DFT results

DD-PBE0 predicts that H_i in amorphous InGaZnO4 generated with a cooling rate of 270 K/ps (mean over sites) (remark: a learned potential made the glass; not checked against measurements) has a transition level below conduction band (+1/-1, counting only the hydride at -1) of -0.38 eV.